Computed values

Formula, Space group, System, Theory, Remark, Result
added nitrogen atom in amorphous TiN, -, "one cell, deepest site, neighbors: Ti (1.89 Å), Ti (1.96 Å), Ti (1.98 Å), Ti (1.98 Å), ZPE excluded", PBEsol on rescaled r2SCAN geometries, not checked against measurements; a learned potential made the glass, "solution energy at the most stable site (per atom, from N2 gas) -2.09 eV"
zinc-blende GaAs, F-43m, "Cu on Ga's site next to S on As's site, charge -1, C3v symmetry, atom: the defect's S, with 1 Cu and 3 Ga as neighbours", r²SCAN, -, "single-atom (Einstein) wavenumber (stiffest axis, with all other atoms held) 261 cm-1; single-atom (Einstein) wavenumber (middle axis, with all other atoms held) 261 cm-1; single-atom (Einstein) wavenumber (softest axis, with all other atoms held) 242 cm-1; single-atom (Einstein) wavenumber (stiffest axis, with all other atoms held, 64-site cell, one k-point) 260 cm-1"